First-principles data

Crystal, Symmetry, Method, Result
Cs2Ni3PdF12, R-3m, r²SCAN+U shifted to the HSE06 gap, refractive index for 589 nm light polarised normal to the c axis 1.93; refractive index n in the crystallographic c direction at λ = 589 nm 1.98
Cd5Te4Se, P3m1, r²SCAN+rVV10, Se 4p orbital occupancy per atom 5.2; band center ε_4p − E_VBM of occupied Se states -2.46 eV
Cs2SrPbBr6, P4/mmm, r²SCAN+rVV10, Cs 5p orbital occupancy per atom 6.0; band center ε_5p − E_VBM of occupied Cs states -8.10 eV; Pb 6s orbital occupancy per atom 2.0; band center ε_6s − E_VBM of occupied Pb states -6.84 eV; Pb 6p orbital occupancy per atom 1.4; Br 4p orbital occupancy per atom 5.7
La2MgMnO6, C2/m, r²SCAN+U, electron effective mass m* along a direction tilted 5° from the reciprocal axis a* 1.7 mₑ; electron effective mass m_e* along the b direction 2.4 mₑ; electron mass 5° off the c-axis 2.5 mₑ
Nb9WO25, P4/n, r²SCAN+U, total spin moment M_spin with spin–orbit coupling (SOC) 0.94 μB per formula unit
CsAgCeBr5, C2/c, r²SCAN+U, E_form -1.74 eV/atom
Ba2Rh5As4, Fmmm, r2SCAN, unsigned quadrupole coupling constant (QCC) of As 60.5 MHz; highest NQR transition frequency for As 30.4 MHz
ZrPtAuIn, F-43m, r2SCAN, total DOS at the Fermi energy calculated with SOC 0.46 per eV per atom
CaY2PuN4, P2/m, r2SCAN, on-site magnetic moment m_Pu 3.68 μB
BaAu7Ge2, Cmmm, r2SCAN, Ba 5p orbital occupancy per atom 6.0; DOS-weighted average of E − E_F over occupied Ba 5p states -13.65 eV; Au 5d orbital occupancy per atom 9.7; DOS-weighted average of E − E_F over occupied Au 5d states -4.38 eV; Ge 4s orbital occupancy per atom 1.6; DOS-weighted average of E − E_F over occupied Ge 4s states -9.08 eV
Rb2Ag2ThTe4, C2/m, r²SCAN+rVV10, hole eff. mass (b direction) 0.26 mₑ; effective mass of holes in the a direction 1.4 mₑ; hole effective mass perpendicular to the ab plane 17 mₑ
Sr2LaPaBi4, P2/m, r²SCAN+rVV10, effective mass of holes at an angle of 12° to [101] 0.22 mₑ; hole eff. mass (b direction) 0.57 mₑ; effective mass of holes at an angle of 11° to [10−1] 2.1 mₑ